At the r²SCAN+rVV10 level, a nitrogen adatom on copper (110) (remark: this method missed its lab check on barriers) shows a hopping diffusion barrier in the easiest direction of 0.396 eV and a hopping diffusion barrier in the second easiest direction of 1.042 eV. At the RPBE level, a ruthenium adatom on tantalum (110) (remark: the same calculation in r2SCAN+rVV10 missed its lab check on barriers) shows a hopping diffusion barrier in the easiest direction of 0.649 eV. At the RPBE level, Co/Mo(110) (single adatom, 1.5% biaxial compression) (remark: not checked against measurements; functionals disagree on its spin) shows a hopping diffusion barrier in the easiest direction of 0.447 eV. At the r²SCAN+rVV10 level, a single molybdenum adatom on W(110) whose surface layer is a quarter Pt (remark: not checked against measurements; the added element's arrangement is assumed) shows a hopping diffusion barrier in the easiest direction of 1.172 eV and a barrier for exchange with a surface atom of 1.168 eV.